When tetrakis(dimethylamido)molybdenum adsorbed on methyl-terminated amorphous SiO<sub>2</sub> with residual OH (2.8 Si-CH<sub>3</sub> and 1.4 OH per nm²), a model of SiOCH (1.45 nm² supercell, gas pressure 10 Pa) is calculated with transition-state theory on r²SCAN+rVV10 (remark: not checked against measurements; one patch of a glass that a learned potential made; the slab may have a lower form), the log10 of the equilibrium fractional coverage by the intact molecule, ignoring reactions (250 °C) is -6.3.
When (cyclopentadienyl)tris(dimethylamido)hafnium adsorbed on a full inhibitor layer of butylamine (bound by BuNH2 → C4H11N*; 1.7 per nm²) on a-Si<sub>3</sub>N<sub>4</sub> surface bearing 4.3 NH<sub>2</sub> groups and 4.3 NH groups per nm² (1.16 nm² supercell, gas pressure 10 Pa) is calculated with transition-state theory on ωB97M-V//r²SCAN+rVV10 (remark: not checked against measurements; one patch of a glass that a learned potential made; the slab has a lower form; with estimated vibrations), the log10 of the equilibrium fractional coverage by the intact molecule, ignoring reactions (250 °C) is -4.1.